DFT-r2SCAN gives monoclinic PbRuF5 [No. 15] an electron effective mass m_n* (density of states) of 24 m_e, a CB effective density of states at 300 K of 3e+21 cm^-3, a splitting between the lowest CB and the next like-spin CB of 0.41 eV, an effective mass of a hole (m*_h) of 6.6 m_e, a m_h* (DOS) of 15 m_e and an effective density of states in the valence band at 300 K of 1.4e+21 cm^-3.

DFT-r2SCAN gives tetragonal Zn2SeS [No. 115] an electron effective mass m_n* (density of states) of 0.17 m_e, a CB effective density of states at 300 K of 1.7e+18 cm^-3, a gap to the next-higher conduction band of 1.28 eV, an effective mass of a hole (m*_h) of 0.66 m_e, a m_h* (DOS) of 1.5 m_e and an effective density of states in the valence band at 300 K of 4.7e+19 cm^-3.

DFT-r2SCAN predicts that Mg7(HAsO4)4(AsO4)2 [P-1] has an electron effective mass m_n* (density of states) of 0.45 m_e, a CB effective density of states at 300 K of 7.6e+18 cm^-3, a gap to the next-higher conduction band of 1.68 eV, an effective mass of a hole (m*_h) of 4.5 m_e, a m_h* (DOS) of 6.4 m_e and an effective density of states in the valence band at 300 K of 4.1e+20 cm^-3.

r2SCAN+U gives Ni3PtO2(BO3)2 [C2/m] an electron effective mass m_n* (density of states) of 16 m_e, a CB effective density of states at 300 K of 1.7e+21 cm^-3, a splitting between the lowest CB and the next like-spin CB of 0.00 eV, an effective mass of a hole (m*_h) of 6.7 m_e, a m_h* (DOS) of 10 m_e and an effective density of states in the valence band at 300 K of 8.3e+20 cm^-3.

DFT-r2SCAN gives hexagonal K2CeSi3O9 [No. 176] an electron effective mass m_n* (density of states) of 41 m_e, a CB effective density of states at 300 K of 6.5e+21 cm^-3, a gap to the next-higher conduction band of 0.00 eV, an effective mass of a hole (m*_h) of 4.1 m_e, a m_h* (DOS) of 9.3 m_e and an effective density of states in the valence band at 300 K of 7.1e+20 cm^-3.

r2SCAN+U predicts that monoclinic SrCr2F6 [No. 12] has an electron effective mass m_n* (density of states) of 15 m_e, a CB effective density of states at 300 K of 1.4e+21 cm^-3, a splitting between the lowest CB and the next like-spin CB of 0.00 eV, a m_h* (DOS) of 36 m_e, an effective density of states in the valence band at 300 K of 5.5e+21 cm^-3 and a separation of the two highest valence bands in the VBM spin channel of 0.00 eV.

r2SCAN+rVV10 gives Ba2CaAg2S4 [C2/m] an electron effective mass m_n* (density of states) of 0.38 m_e, a CB effective density of states at 300 K of 6e+18 cm^-3, a gap to the next-higher conduction band of 0.43 eV, an effective mass of a hole (m*_h) of 0.81 m_e, a m_h* (DOS) of 1.2 m_e and an effective density of states in the valence band at 300 K of 3.5e+19 cm^-3.

DFT-r2SCAN gives monoclinic Bi4V2O11 [No. 5] an electron effective mass m_n* (density of states) of 5.3 m_e, a CB effective density of states at 300 K of 3.1e+20 cm^-3, a gap to the next-higher conduction band of 0.51 eV, an effective mass of a hole (m*_h) of 4.8 m_e, a m_h* (DOS) of 7.2 m_e and an effective density of states in the valence band at 300 K of 4.9e+20 cm^-3.

r2SCAN+U+rVV10 predicts that TlMgTiCl6 [Cc] has an electron effective mass m_n* (density of states) of 4.6 m_e, a CB effective density of states at 300 K of 2.4e+20 cm^-3, a splitting between the lowest CB and the next like-spin CB of 0.00 eV, an energy of the opposite-spin conduction band minimum above the CBM of 0.62 eV, an effective mass of a hole (m*_h) of 12 m_e and a m_h* (DOS) of 7.0 m_e.

DFT-r2SCAN predicts that K2OsO2Cl4 [I4/mmm] has an electron effective mass m_n* (density of states) of 16 m_e, a CB effective density of states at 300 K of 1.6e+21 cm^-3, a gap to the next-higher conduction band of 0.00 eV, an effective mass of a hole (m*_h) of 2.3 m_e, a m_h* (DOS) of 6.0 m_e and an effective density of states in the valence band at 300 K of 3.7e+20 cm^-3.

r2SCAN+rVV10 gives tetragonal CdMoPoO6 [No. 113] an electron effective mass m_n* (density of states) of 4.6 m_e, a CB effective density of states at 300 K of 2.5e+20 cm^-3, a gap to the next-higher conduction band of 0.00 eV, an effective mass of a hole (m*_h) of 2.0 m_e, a m_h* (DOS) of 4.5 m_e and an effective density of states in the valence band at 300 K of 2.4e+20 cm^-3.

DFT-r2SCAN gives rhombohedral Li2PdTeO6 [No. 146] an electron effective mass m_n* (density of states) of 12 m_e, a CB effective density of states at 300 K of 1.1e+21 cm^-3, a gap to the next-higher conduction band of 0.20 eV, an effective mass of a hole (m*_h) of 4.6 m_e, a m_h* (DOS) of 15 m_e and an effective density of states in the valence band at 300 K of 1.5e+21 cm^-3.